{"formula": "cubic Co2FeAl(110) deposited on cubic SrTiO3(100), lattice match 3", "xc": "r2SCAN+rVV10", "minimum interfacial distance [Å]": 1.91, "interfacial dipole [eV]": 0.672}
{"formula": "hexagonal NbAu2(11-20) deposited on cubic PbS(100)", "xc": "r2SCAN+rVV10", "minimum interfacial distance [Å]": 2.39, "interfacial dipole [eV]": 0.797}
{"formula": "cubic SrO(100) deposited on cubic C(100)", "xc": "r2SCAN+rVV10", "minimum interfacial distance [Å]": 2.98, "interfacial dipole [eV]": -1.10}
{"formula": "orthorhombic NiSi(001) deposited on hexagonal Na3P(0001)", "xc": "r2SCAN+rVV10", "minimum interfacial distance [Å]": 2.30, "interfacial dipole [eV]": 2.84}
{"formula": "cubic Pt(110) deposited on orthorhombic LaRhO3(001), lattice match 3", "xc": "r2SCAN+rVV10", "minimum interfacial distance [Å]": 1.96, "interfacial dipole [eV]": 0.800}
{"formula": "tetragonal Pt2Si(101) deposited on cubic Bi4Ge3O12(110), lattice match 2", "xc": "r2SCAN+rVV10", "minimum interfacial distance [Å]": 1.63, "interfacial dipole [eV]": -0.409}
{"formula": "tetragonal VNi3(101) deposited on cubic La2Hf2O7(110)", "xc": "r2SCAN+rVV10", "minimum interfacial distance [Å]": 1.83, "interfacial dipole [eV]": 1.27}
{"formula": "orthorhombic HfSi(210) deposited on trigonal SiO2(10-10)", "xc": "r2SCAN+rVV10", "minimum interfacial distance [Å]": 2.06}
{"formula": "orthorhombic NiB(010) deposited on tetragonal MnO2(100)", "xc": "r2SCAN+rVV10", "minimum interfacial distance [Å]": 1.90, "interfacial dipole [eV]": -2.10}
{"formula": "hexagonal NbN(10-10) deposited on rhombohedral B6As(10-11)", "xc": "r2SCAN+rVV10", "minimum interfacial distance [Å]": 1.48, "interfacial dipole [eV]": 0.686}
{"formula": "cubic Al(111) deposited on cubic Xe(111)", "xc": "r2SCAN+rVV10", "minimum interfacial distance [Å]": 4.04, "interfacial dipole [eV]": 0.215}
{"formula": "P-3m1 ZrTe2(0001) on P-3m1 CaZn2P2(0001)", "xc": "r2SCAN+rVV10", "minimum interfacial distance [Å]": 2.79, "interfacial dipole [eV]": 0.216}
{"formula": "cubic Al(100) deposited on tetragonal Rb2HgO2(001), lattice match 2", "xc": "r2SCAN+rVV10", "minimum interfacial distance [Å]": 3.73, "interfacial dipole [eV]": 1.36}
{"formula": "cubic Pt(100) deposited on monoclinic InGa3N4(010) [wurtzite (11-20)]", "xc": "r2SCAN+rVV10", "minimum interfacial distance [Å]": 2.04, "interfacial dipole [eV]": 1.18}
{"formula": "I4/mmm In(101) on Cmc21 Si2N2O(010)", "xc": "r2SCAN+rVV10", "minimum interfacial distance [Å]": 2.18, "interfacial dipole [eV]": -1.45}
{"formula": "tetragonal LaOF(001) deposited on cubic Ge(100), lattice match 2", "xc": "r2SCAN+rVV10", "minimum interfacial distance [Å]": 2.03, "interfacial dipole [eV]": -0.592}
{"formula": "cubic Cu(110) deposited on rhombohedral KHoS2(10-14), lattice match 2", "xc": "r2SCAN+rVV10", "minimum interfacial distance [Å]": 2.28, "interfacial dipole [eV]": 1.60}
{"formula": "cubic Pd(110) deposited on orthorhombic LaRhO3(100)", "xc": "r2SCAN+rVV10", "minimum interfacial distance [Å]": 1.95, "interfacial dipole [eV]": 0.270}
{"formula": "Cmcm ZrSi2(010) on P4/nmm BaHI(001)", "xc": "r2SCAN+rVV10", "minimum interfacial distance [Å]": 3.06, "interfacial dipole [eV]": 0.698}
{"formula": "Fm-3m Ag(110) on Cm InGa3N4(010) [wurtzite (11-20)]", "xc": "r2SCAN+rVV10", "minimum interfacial distance [Å]": 2.21, "interfacial dipole [eV]": -0.198}
{"formula": "cubic ScSe(100) deposited on rhombohedral CaPtF6(11-20)", "xc": "r2SCAN+rVV10", "minimum interfacial distance [Å]": 1.90, "interfacial dipole [eV]": -3.18}
{"formula": "P4/mbm Mo3B2(201) on Fm-3m PbS(110)", "xc": "r2SCAN+rVV10", "minimum interfacial distance [Å]": 2.41, "interfacial dipole [eV]": 0.717}
{"formula": "orthorhombic PdGe(111) deposited on orthorhombic BaMgF4(010)", "xc": "r2SCAN+rVV10", "minimum interfacial distance [Å]": 2.36, "interfacial dipole [eV]": 0.350}
{"formula": "hexagonal TaB2(10-11) deposited on cubic Cu2O(110)", "xc": "r2SCAN+rVV10", "minimum interfacial distance [Å]": 2.05, "interfacial dipole [eV]": -0.0225}